First-principles data

PBEsol ΔSCF on r²SCAN+rVV10 geometries run on dried amorphous SiO2 surface with strained, exposed Si and a free OH density of 1.4 nm⁻², N atom (bonded to 2 C and Hf, and to Si of the surface; one of 2 alike) of intact adsorbed HfCp(NMe2)3, 0.69 nm⁻² coverage (remark: not checked against measurements; one small patch, and a learned potential made the glass; the surface is metastable, as it has a lower form; partly dissociated, with a bond stretched by over 18%) finished: ΔE_B(N 1s) relative to N bound to one Hf and 2 C in gaseous (C5H5)Hf[N(CH3)2]3 = 1.90 eV
ωB97M-V//ωB97X-D3(BJ) run on gaseous Ru(C6H6)⁻, quartet, anion of: (benzene)ruthenium (remark: the doublet is spin-contaminated, so the true gap may differ much) finished: relative electronic energy of the doublet state (quartet = 0) = 0.24 eV
transition-state theory with Eckart tunneling on PBE0-D3(BJ)//ωB97X-D3(BJ) run on abstraction reaction RhCl(CO)2 + CH3 → Rh(CO)2 + CH3Cl in the gas phase (remark: not checked against measurements; the pair may be trapped as a complex) finished: log10 of the high-pressure-limit rate constant (cm³ molecule⁻¹ s⁻¹) at 100 °C = -16.9, log10 of the high-pressure-limit rate constant (cm³ molecule⁻¹ s⁻¹) at 200 °C = -16.2, log10 of the high-pressure-limit rate constant (cm³ molecule⁻¹ s⁻¹) at 300 °C = -15.7, log10 of the high-pressure-limit rate constant (cm³ molecule⁻¹ s⁻¹) at 400 °C = -15.3
ωB97X-D3(BJ) run on transition state for gas-phase oxidative addition of CH3OH to CuCl to give CuH(CH3O)Cl, triplet channel finished: length of the breaking O–H bond = 1.34 angstrom, O–H Mayer BO (bond being broken) = 0.33, d(Cu–O) of the forming bond = 1.91 angstrom, Cu–O Mayer bond order (forming bond) = 0.58, d(Cu–H) of the forming bond = 1.75 angstrom, Cu–H Mayer bond order (forming bond) = 0.59
r²SCAN with HSE06 band edges run on B-Ta2O5 (C2/c), Rh on Ta's site, in the growth that favours it most, with chemical potentials relative to the elements of -0.72 eV for Rh and -8.07 eV for Ta (remark: not checked against measurements) finished: E_form at the VBM (q = +3) = -0.36 eV, E_form at the VBM (q = +2) = 0.13 eV, E_form at the VBM (q = +1) = 0.83 eV, E_form at the VBM (q = 0) = 2.14 eV, E_form at the VBM (q = -1) = 4.00 eV, E_form at the VBM (q = -2) = 6.16 eV
r2SCAN run on low-density non-crystalline InGaZnO4 (mass density 4.75 g/cm³), O atom (bonded to 2 In and 2 Zn; 3.57 Å from the defect) at interstitial H (charge -1; as H on metal; nearest metals In at 1.8 Å, Ga at 2.8 Å, In at 3.1 Å, In at 3.1 Å and Zn at 3.2 Å) (remark: such values missed their lab check; a learned potential made the glass; usually not the lowest form at this charge; the sign means little, as η is near 1) finished: ¹⁷O quadrupolar coupling constant C_Q = 1.46 MHz, electric field gradient asymmetry parameter = 0.94
r²SCAN+rVV10 with PBEsol's Born charges and ε∞ run on (Mg, Ta) co-doped BaTiO3 perovskite (1 Mg and 2 Ta on Ti sites per 8 f.u.), energetically preferred among the configurations studied, no residual stress, space group No. 8 (Cm), a ≤ b ≤ c (pseudocubic), monodomain at 0 K with strain held fixed (remark: this method missed its lab check; the cell is polar, so this may be a frozen ferroelectric's response) finished: effective k value along a over ±1 MV/cm = 64.4, field-induced polarization along a at 1 MV/cm (stiffer sense) = 5.19 μC cm⁻², energy stored per unit volume at 1 MV/cm along a, in the less easily polarised sense = 2.47 J/cm³, electric-field-induced polarisation at 1 MV/cm along the softer of the ±a directions = 6.04 μC cm⁻², stored energy density ∫E dP from 0 to 1 MV/cm along a, in the softer sense = 2.97 J/cm³
r2SCAN run on amorphous In-Ga-Zn-O (In:Ga:Zn = 2:2:1), Ga atom (bonded to 4 O; 3.86 Å from the defect) at interstitial H (charge -1; as H on metal; nearest metals Ga at 1.8 Å, Zn at 1.9 Å, In at 2.0 Å, Ga at 3.3 Å and Zn at 3.7 Å) (remark: such values missed their lab check; a learned potential made the glass; usually not the lowest form at this charge) finished: C_Q(⁷¹Ga) = 17.9 MHz, electric field gradient asymmetry parameter = 0.22
rev-vdW-DF2 run on Al(CH3)3 adsorbed on the Al/Ir termination of IrAl(110) (remark: a bond is so stretched that an adsorbate may be little more than its pieces; some starts fell apart, so it may be short-lived) finished: d(Al_ads–Ir_surf), shortest = 2.52 angstrom, d_min(Al_ads-Al_surf) = 3.07 angstrom, d(C_ads–Ir_surf), shortest = 2.20 angstrom, d_Al–C of the adsorbed species = 1.99 angstrom
LAK on r²SCAN geometries run on amorphous In-Ga mixed oxide with a molar In-to-Ga ratio of 2:1, In atom (bonded to 6 O; 3.49 Å from the defect) at an O vacancy holding two H (charge 0; as two H on metals; the missing O was bonded to 4 In; nearest metals In at 2.1 Å, In at 2.2 Å, In at 2.6 Å, In at 2.6 Å and In at 3.5 Å) (remark: such values missed their lab check, which had only other elements; a learned potential made the glass) finished: C_Q(¹¹⁵In) = -86 MHz
r²SCAN-D4//ωB97X-D3(BJ) run on gas-phase dissociative electron attachment e⁻ + SiMe2(OEt)2 → SiMe(OEt)2⁻ + CH3 (remark: not checked against measurements) finished: E_th (thermochemical, 0 K) = 2.75 eV
r2SCAN run on amorphous In-Ga oxide (In:Ga = 1:1), O atom (neighbours In at 2.11 Å (which has 4 O), In at 2.11 Å (6 O), In at 2.12 Å (6 O); 2.83 Å from the defect) at an O vacancy holding one H (charge -1; as H on metal; the missing O was bonded to 2 In and 1 Ga; nearest metals In at 1.8 Å, In at 2.1 Å, Ga at 2.1 Å, In at 3.7 Å and Ga at 3.7 Å) (remark: not checked against measurements; a learned potential made the glass; metals trap two of the electrons, and in HSE06 such forms are almost never as stable as charge +1; without the cell's charged background, about 0.2 eV higher per unit of positive charge; with the core hole its sign may differ) finished: initial-state oxygen 1s core-electron binding energy minus its mean value in the film without defects = -0.41 eV, initial-state oxygen 1s core-electron binding energy minus that of the same atom without the defect = -0.56 eV
transition-state theory on rev-vdW-DF2//r²SCAN+rVV10 run on amorphous Si3N4 surface with 4.3 NH2 nm⁻² and 4.3 NH nm⁻², reaction N-H* + MoCl5 → N-MoCl4* + HCl at a full inhibitor layer of 1,2,4-triazole (bound by triazole + NH2* → C2H2N3* + NH3; 3.4 per nm²), less one molecule per cell,, 1.16 nm² surface unit cell, gas-phase pressure of 10 Pa (remark: not checked against measurements; an unconfirmed saddle; its edge-sharing tetrahedra may be unusually reactive; one patch of a glass that a learned potential made; the slab has a lower form; with estimated vibrations) finished: log10(r_net / s⁻¹) per site at 250 °C, competing reactions neglected = -2.0, log10(r_net / s⁻¹) per site at 400 °C, competing reactions neglected = -1.6, log10(r_net / s⁻¹) per site at 550 °C, competing reactions neglected = -1.5
PBEsol run on Si(100)-(2×1) with 0.5 ML NH2 and 0.5 ML H (one of each on every dimer, NH2 all on one side of the row), band of the Si-N stretch of NH2 bonded to Si (mixed with the motion of the slab's own bonds; one mode per cell) at the reacting site after the step N-H* + MoO2Cl2 → N-MoO2Cl* + HCl, simulation cell of 1.2 nm² (remark: the product may have lower forms) finished: harmonic vibrational wavenumber ν̃ = 755 cm⁻¹
r²SCAN+rVV10 run on polar o-Hf0.5Zr0.5O2 with 6.25% of the cations replaced by Ce, epitaxially strained to the (001) plane of the polar phase at +2% biaxial strain, in its own lowest-energy orientation, single Hf15Zr15Ce2O64 SQS (remark: not checked against measurements) finished: theoretical E_g (counting any defect levels) = 2.31 eV
CCSD(T)//ωB97X-D3(BJ) run on gas-phase dissociative electron attachment e⁻ + 2-C4F6 → CF3CC + CF3⁻, parent molecule: hexafluoro-2-butyne (remark: not checked against measurements) finished: E_th (thermochemical, 0 K) = 3.57 eV
transition-state theory on rev-vdW-DF2//r²SCAN+rVV10 (no better than guessing on published processes) run on bare Pt(111) versus amorphous HfO2 with 6.7 OH per nm², initial uptake of MoO2Cl2 after the inhibitor 3-hexyne (100 Pa; a full layer wherever it stays), precursor at 10 Pa (remark: this method missed its lab check on sticking probabilities; first steps on ideal surfaces, not a film's selectivity; one patch of a glass that a learned potential made; the limits are for a further step that takes 1 s or no time; this approach missed its lab check on selectivity; uptake on Pt(111) is rough) finished: lower estimate of log10 of the relative uptake rate, Pt(111) vs. HfO2, at T = 250 °C = -30.2, lower estimate of log10 of the relative uptake rate, Pt(111) vs. HfO2, at T = 400 °C = -27.2, lower estimate of log10 of the relative uptake rate, Pt(111) vs. HfO2, at T = 550 °C = -25.0, upper limit of log10 of the uptake rate on Pt(111) over that on HfO2 at 250 °C = -21.2, upper limit of log10 of the uptake rate on Pt(111) over that on HfO2 at 400 °C = -17.4, upper limit of log10 of the uptake rate on Pt(111) over that on HfO2 at 550 °C = -14.6
r²SCAN with spin–orbit coupling run on MoAl12 (Im-3), r²SCAN geometry finished: specific Sharvin conductance, (001) plane = 0.333 ×10¹⁵ S/m², specific Sharvin conductance, (110) plane = 0.347 ×10¹⁵ S/m², specific Sharvin conductance, (111) plane = 0.343 ×10¹⁵ S/m²
transition-state theory on HSE06-D3(BJ)//r²SCAN+rVV10 run on a-WO3 surface (4.1 OH nm⁻²) representing the native oxide of tungsten, reaction O-H* + Ru(cymene)(chd) → O-Ru(chd)(cymene·H)* (Ru(cymene)(chd) = (1,3-cyclohexadiene)(p-cymene)ruthenium), 1.46 nm² surface unit cell, gas-phase pressure of 10 Pa (remark: r2SCAN+rVV10 missed its lab check on sticking probabilities; a lower path may exist; its electronic state is in doubt; one patch of a glass that a learned potential made) finished: log10 k_r (reverse reaction, k_r in s⁻¹) at 250 °C = -4.4
HSE06 on r²SCAN geometries run on amorphous In-Ga-Zn oxide (In:Ga:Zn = 2:3:1), O atom (bonded to 1 In and 2 Ga; 2.66 Å from the defect) at an O vacancy holding two H (charge 0; as two H on metals; the missing O was bonded to 2 In, 1 Ga and 1 Zn; nearest metals In at 1.8 Å, Ga at 2.1 Å, Zn at 2.4 Å, In at 2.4 Å and In at 3.4 Å) (remark: such values missed their lab check; a learned potential made the glass) finished: ¹⁷O quadrupolar coupling constant C_Q = 5.93 MHz
PBEsol run on Pca21-phase Hf0.5Zr0.5O2 doped with 12.5% La and 6.25% Ge (cation-site basis) and containing 3.12% compensating O vacancies (O-site basis), zero external stress, one Hf13Zr13La4Ge2O62 SQS supercell, one domain, index 1 for the long axis and 3 for the polar axis, pointing along P relative to fluorite (remark: not checked against measurements) finished: elastic stiffness C44 = 55 GPa, elastic stiffness C55 = 46 GPa, elastic stiffness C66 = 77 GPa
HSE06 run on 2H-AlN, Sr_{Al}, lowest-energy configuration for each charge state (remark: not checked against measurements) finished: E(+/0) - E_VBM = 0.71 eV, shift per unit pressure of the (+1/0) defect level measured from the valence band edge, E_T − E_V = -1 meV/GPa, rate of change with pressure of E_C − E_T for the (+1/0) level = 45 meV/GPa
HISS run on 4H-SiC (P63mc), (C_{Si}–H_{i}) defect complex, Si(h) site, total magnetization 0 μ_B (q = +1) and 1 μ_B (q = 0), metastable structure at q = +1 (remark: such values missed their lab check) finished: spectral width of the emission at T = 0 K (e⁻ capture, initial q = +1) = 0.43 eV, emission FWHM at 0 K for hole capture in charge state 0 = 0.44 eV
rev-vdW-DF2//r²SCAN+rVV10 run on bare Ru(0001) slab, reaction Hf(NEtMe)4 → Hf(NEtMe)3* + NEtMe* (Hf(NEtMe)4 = tetrakis(ethylmethylamido)hafnium) at a full inhibitor layer of butanal (bound by butanal → C4H7O* + ½ H2; 3.8 per nm²), supercell area of 1.57 nm² (remark: not checked against measurements; from a constrained structure, not a true saddle; the inhibitors move aside, over an unknown barrier) finished: apparent barrier (transition state vs. separated reactants) = 1.99 eV, activation energy from the adsorbed state = 2.67 eV, transition-state energy difference between the inhibited and uninhibited surfaces (inhibited − uninhibited, each at its best site) = 4.30 eV